{"compound": "Mg6BiAs3", "space_group": "Cm, no. 8", "method": "PET-OMAD-S (machine-learned potential)", "shear sound speed (polycrystalline) [km/s]": 2.108, "Debye temperature derived from elastic moduli [K]": 247.6}
{"compound": "PbF2", "space_group": "Fm-3m", "method": "DFT-PBEsol", "remark": "doubtful", "shear sound speed (polycrystalline) [km/s]": 1.742, "Debye temperature derived from elastic moduli [K]": 226.9, "experiment": "transverse speed of sound 1.717 km/s (fluorite, single crystal, 300 K, Hill average of single-crystal constants, ultrasonic pulse), Debye temperature 230 K (fluorite, low-temperature limit)"}
{"compound": "InAl3P4", "space_group": "P-4m2", "method": "DFT-PBEsol", "shear sound speed (polycrystalline) [km/s]": 3.681, "Debye temperature derived from elastic moduli [K]": 438.6}
{"compound": "Mg2RhAu", "space_group": "P4/mmm", "method": "DFT-PBEsol", "shear sound speed (polycrystalline) [km/s]": 2.452, "Debye temperature derived from elastic moduli [K]": 325.5}
{"compound": "B2NP", "space_group": "I-42d", "method": "DFT-PBEsol", "shear sound speed (polycrystalline) [km/s]": 8.314, "Debye temperature derived from elastic moduli [K]": 1332}
{"compound": "TaTiC2", "space_group": "P4/mmm", "method": "PET-OMAD-S (machine-learned potential)", "shear sound speed (polycrystalline) [km/s]": 4.124, "Debye temperature derived from elastic moduli [K]": 622.9}
{"compound": "Zn4Te3S", "space_group": "P-43m", "method": "DFT-PBEsol", "shear sound speed (polycrystalline) [km/s]": 2.168, "Debye temperature derived from elastic moduli [K]": 244.7}
{"compound": "GaAl2P2As", "space_group": "I-4m2", "method": "DFT-PBEsol", "shear sound speed (polycrystalline) [km/s]": 3.648, "Debye temperature derived from elastic moduli [K]": 436.8}